{"formula": "elementary step Al(CH3CH(CH2)CH3)Cl2* → CH3CH(CH2)CH3* + AlCl2* on Al3Ta(110) with Al termination", "xc": "rev-vdW-DF2", "remark": "this method puts whole depositions too far uphill", "ΔE_rxn (species adsorbed separately) [eV]": 0.63}
{"formula": "the gas-phase dissociative ionization e⁻ + PCl2(SH) → PCl(SH) + Cl⁺ + 2 e⁻", "xc": "B2GP-PLYP-D3(BJ)//ωB97X-D3(BJ)", "remark": "not checked against measurements", "thermochemical reaction threshold ΔE(0 K) [eV]": 16.05}